First-principles data

With r2SCAN, we obtain for a Si dangling bond (backed by two Si and one Ge) with As in place of the Si near the interface of SiO2 on Si0.5Ge0.5(001) strained to Si (Si0.5Ge0.5 side of interface 2, d = 0.8 Å) (remark: one site in one model; shallow levels aren't counted) a stable charge across the gap of Si0.5Ge0.5 of 0.00 e.